First-principles data

- LaYAl2O6 (R32): PBE electron band mass 1.31 m_0
- h-BN, -0.8% [11-20] uniaxial strain: SCAN electron band mass 0.53 m_0
- W3MoS8 (Imm2), -3% uniaxial strain along [100]: optB88-vdW (remark: doubtful) electron band mass 0.60 m_0
- Hf3Si3N8 (R3): PBE (remark: doubtful) electron band mass 1.01 m_0
- Ca2BiTaO6 (I4/m): PBE electron band mass 0.68 m_0
- Al2TeSe (P6_3mc): r²SCAN+D3(BJ) electron band mass 0.44 m_0
- Al4Te2SeS (P3m1): PBE+D3(BJ) electron band mass 0.60 m_0
- BiAlO3 (R3m), +1% equibiaxial strain in (0001): GLLB-SC electron band mass 0.36 m_0
- AuCuHgI4 (P222), on the lattice of AgCuHgI4: PBE electron band mass 0.15 m_0
- W4SeS7 (Cm), -2.4% equibiaxial strain in (100): PBE+D3(BJ) (remark: doubtful) electron band mass 0.43 m_0
- WO3 (P-42_1m), -1.2% equibiaxial strain in (001): BLYP (remark: doubtful) electron band mass 0.29 m_0 [lab value: unstrained WO3 (P21/c): electron mass 0.9 m_e (298 K, approximate value)]
- willemite-II Si3N4: r²SCAN+rVV10 electron band mass 0.61 m_0 [lab value: Si3N4 (amorphous): electron mass 0.5 m_e (film, approximate value)]
- rhombohedral BaTiO3 (R3m), -1% equibiaxial strain in (0001): GLLB-SC electron band mass 1.03 m_0 [lab value: unstrained BaTiO3 (P4mm): electron mass 6.5 m_e]
- cubic CsPbBr3: PBE electron band mass 0.23 m_0
- GaB4P5 (Cm): GFN1-xTB (tight binding) (remark: doubtful) electron band mass 0.50 m_0
- BiSbCl3I3 (P3): r²SCAN+D3(BJ) electron band mass 0.51 m_0
- In4Al2As5Sb (Cm): r²SCAN electron band mass 0.05 m_0
- InAl3P2As2 (Pmm2), -1.6% uniaxial strain along [100]: PBE electron band mass 0.31 m_0
- matlockite (PbFCl): PBEsol electron band mass 0.44 m_0
- TaVSe5 (Pm), +2% equibiaxial strain in (001): LDA (remark: doubtful: the gap is so narrow that the bands may be inverted) electron band mass 1.73 m_0
- HfTi3O8 (P2), +2% equibiaxial strain in (001): PBE (remark: doubtful) electron band mass 3.30 m_0
- Pb2TiSnO6 (Pmm2), +0.5% [100] uniaxial strain: r²SCAN electron band mass 0.65 m_0
- Sn4S3Se5 (Cm), +2% equibiaxial strain in (100): LDA (remark: doubtful: the gap is so narrow that the bands may be inverted) electron band mass 0.23 m_0
- Ga2AlPAs2 (Pm), +2% biaxial strain in the (001) plane: PBE electron band mass 0.17 m_0
- HfSiC2 (P6_3mc): LDA electron band mass 0.29 m_0
- Sr3HfZr2O9 (P4/mmm), +2% uniaxial strain along [001], other dimensions held: revTPSS electron band mass 0.51 m_0
- NaLiTa2O6 (Cmmm): r²SCAN electron band mass 0.45 m_0
- BaMgSn2O6 (P4/mmm): r²SCAN electron band mass 0.22 m_0
- cubic Li3Bi, -1.5% [111] uniaxial strain: r²SCAN electron band mass 0.33 m_0
- BiNbO4 (Cmmm): PBE electron band mass 0.54 m_0
- Y2InN3 (I4/mmm): PBE (remark: doubtful) electron band mass 0.28 m_0
- GeBi2Sb2I2 (R-3m): rev-vdW-DF2 (remark: doubtful: differences from other cells or methods may come from unequal k-meshes, smearings or other settings) electron band mass 0.10 m_0